PBEsol gives Pb₂SbNbO₆ (Pmm2) a me* of 0.50 m₀.
PBEsol predicts that RbLiTa₂O₆ (R32) (in the KLiTa₂O₆ lattice) has a me* of 0.47 m₀.
PBEsol gives BaSrZr₂O₆ (Amm2) (+2% isotropic strain within the (001) plane) a me* of 0.50 m₀.
PBEsol+D3(BJ) predicts that a sheet of Bi2S3 (-2% biaxial strain in its plane) (remark: doubtful) has a me* of 0.28 m₀.